Formula	Symmetry	Case	Method	Remark	Result
h-BN	P63/mmc	B on N's site next to B on N's site, at the measured lattice, charge -1, spin 1/2, about Cs symmetry, nucleus: B with 1 N at 1.38 Å and 2 B at 1.56 Å, 1.56 Å from the atom with the most spin	r2SCAN on HSE06 geometries	in a test radical the isotropic part was over 25% off the all-electron value	¹¹B Fermi contact term A_iso -14.0 MHz; ¹¹B anisotropic hyperfine constant b (A∥ = a + 2b) 6.47 MHz
In-Ga-Zn oxide (amorphous, 2:1:2 metal atomic ratio)	-	Zn atom (bonded to 4 O; 3.66 Å from the defect) at an O vacancy holding one H (charge -1; as H on metal; the missing O was bonded to 3 In and 1 Zn; nearest metals In at 1.8 Å, In at 2.2 Å, Zn at 2.2 Å, In at 2.3 Å and Zn at 3.7 Å)	HSE06 on r2SCAN geometries	such values missed their lab check; a learned potential made the glass; it may ionize in a larger cell; metals trap two of the electrons, and in HSE06 such forms are almost never as stable as charge +1	C_Q (e²qQ/h) of ⁶⁷Zn -19.1 MHz
HCOOH* → HCOO* + H* on Ru(0001) precovered with 0.6 cymene nm⁻²	-	1.59 nm² cell, cymene: p-cymene	harmonic transition-state theory on optB88-vdW//rev-vdW-DF2	the same calculation in rev-vdW-DF2 missed its lab check on clean surfaces' barriers	log10 of the forward rate constant in s⁻¹ at 200 °C 12.2; log10 of the forward rate constant in s⁻¹ at 300 °C 12.4; log10 of the forward rate constant in s⁻¹ at 400 °C 12.5; lg(k_rev/s⁻¹) at 300 °C, site-normalised, unit coverages 2.5
amorphous indium-gallium oxide (2:1 In:Ga)	-	In atom (bonded to 5 O; 3.90 Å from the defect) at interstitial H (charge +1; as a hydroxyl; nearest metals Ga at 2.5 Å, In at 2.7 Å, In at 2.8 Å, Ga at 3.1 Å and In at 3.1 Å)	r2SCAN	such values missed their lab check, which had only other elements; a learned potential made the glass; includes a lasting rearrangement of the glass	¹¹⁵In NQCC (C_Q) 178 MHz; electric field gradient asymmetry parameter 0.62